Simulation summary

formula; system; method; remark; threshold defect concentration (lowering the lattice thermal conductivity at 300 K by 10%) [cm⁻³]; threshold defect concentration (lowering the lattice thermal conductivity at 300 K by 50%) [cm⁻³]
zinc-blende SiC; Co_Si, charge-neutral, 1 unpaired spin; r²SCAN + T-matrix and Boltzmann transport; "this method missed its lab check; leaves out scattering by the defect's spin or reorientation; rough, as its spin state depends on the k-points; rough, as a distortion around the defect is nearly unstable"; 2.3e+17; 1e+19